Calculations on Rb2HfCl4F2 (space group C2/m) with r²SCAN+rVV10 yield a number of electrons in occupied 4p states per Rb atom of 6.0, an occupied Rb 4p band center relative to the valence band maximum of -8.23 eV, a number of electrons in occupied 5d states per Hf atom of 1.8, an occupied Hf 5d band center relative to the valence band maximum of -2.67 eV, a number of electrons in occupied 3p states per Cl atom of 5.5 and an occupied Cl 3p band center relative to the valence band maximum of -1.16 eV.
Calculations on Hf2(AsO4)2(SO4) (space group Cc, #9) with r²SCAN yield a S-site Vzz of 1.07 ×10²¹ V/m², an asymmetry parameter of the electric field gradient at S of 0.81, a magnitude of e²qQ/h at the S site of 1.80 MHz and a highest ν_NQR(S) of 0.996 MHz.
With r²SCAN+rVV10, we obtain for AgPuH2Br8 (space group P-1) a number of electrons in occupied 4d states per Ag atom of 9.7, an occupied Ag 4d band center relative to the valence band maximum of -3.29 eV, a number of electrons in occupied 6d states per Pu atom of 2.3, a number of electrons in occupied 5f states per Pu atom of 5.0, an occupied Pu 5f band center relative to the valence band maximum of -1.33 eV and a number of electrons in occupied 1s states per H atom of 0.6.
With r²SCAN, we obtain for Ba2CoPtN (space group P4/mmm, #123) a magnitude of the Co spin magnetic moment with spin-orbit coupling of 1.40 μ_B.
Calculations on Ir-193 Moessbauer spectrometry of MgZrIr2 (space group P4/mmm, #123) with r²SCAN yield an iridium isomer shift referenced to metallic iridium of 0.61 mm/s.
Calculations on Zr6Ru7Ga16 (space group Fm-3m, #225) with r²SCAN yield an imaginary part of the interband dielectric function at 3 eV of 9.4 and an imaginary part of the interband dielectric function at 5 eV of 10.
With r²SCAN, we obtain for Ca3Ta3NbN8 (space group R-3m, #166) an average net Bader charge per Ca atom of 1.42 e, an average net Bader charge per Ta atom of 2.45 e, an average net Bader charge per Nb atom of 2.31 e and an average net Bader charge per N atom of -1.74 e.
With r²SCAN+rVV10, we obtain for ZrPTe (space group P4/nmm, #129) a D(EF) with spin-orbit interaction of 0.23 per eV per atom.
With r²SCAN+U, we obtain for NaCu2AcF8 (space group I422) a largest on-site spin moment (sphere-integrated) of 0.79 μ_B and a total energy of the lowest non-AM ordering minus that of the lowest AM ordering of -0.5 meV per magnetic atom.
With r²SCAN, we obtain for Mo6PtGa (space group Pm-3) (remark: metallic, and in good metals electrons carry most of the heat) an electronic contribution to the thermal conductivity at 300 K (Wiedemann–Franz law) of 14 W/mK, a Pugh ratio (K/G) of 2.14, a longitudinal sound velocity vL of 6.13 km s⁻¹, a transverse acoustic velocity of 3.29 km s⁻¹, a Debye velocity of 3.68 km s⁻¹, a T_Debye of 441 K and a minimal lattice thermal conductivity (k_min) of 1.1 W/mK.
With r²SCAN+rVV10, we obtain for Rb3Mg2Cl7 (space group I4/mmm, #139) a volume of 26.6 Å³/atom.
Calculations on SrCaAuSi3 (space group Fmmm, #69) with r²SCAN yield a number of electrons in occupied 5d states per Au atom of 9.7, a centre of gravity of the occupied Au 5d states with respect to the Fermi energy of -5.53 eV, a number of electrons in occupied 3p states per Si atom of 3.5 and a centre of gravity of the occupied Si 3p states with respect to the Fermi energy of -3.14 eV.
With r²SCAN+rVV10, we obtain for ordered MnSe1.5S0.5 (space group P-3m1, #164) an average volume of manganese atoms by Bader partitioning of 9.9 Å^3, an average volume of selenium atoms by Bader partitioning of 26.0 Å^3 and an average volume of sulfur atoms by Bader partitioning of 23.7 Å^3.
Calculations on ScRhB4 (space group Cmmm, #65) with r²SCAN yield an imaginary part of the interband dielectric function at 3 eV of 15 and an imaginary part of the interband dielectric function at 5 eV of 7.9.
Calculations on cubic nickel iodine boracite (Ni3B7O13I) with HSE yield a calculated E_gap of 4.01 eV.
Calculations on NaSn2VBr8 (space group P2/m, #10) with r²SCAN+U+rVV10 yield a volume of 30.6 Å³/atom.